## Ga3AlP4 [P-43m], hafnium replacing aluminum (HfAl), alloy with ordered site occupancies
DD-RSH-CAM results
distance from the Hf atom to its nearest neighbour, P (charge +1): 2.51 Å
displacement of the Hf atom from the lattice site (charge +1): 0.02 Å
distance from the Hf atom to its nearest neighbour, P (charge 0): 2.50 Å
displacement of the Hf atom from the lattice site (charge 0): 0.01 Å
distance from the Hf atom to its nearest neighbour, P (charge -1): 2.50 Å
displacement of the Hf atom from the lattice site (charge -1): 0.02 Å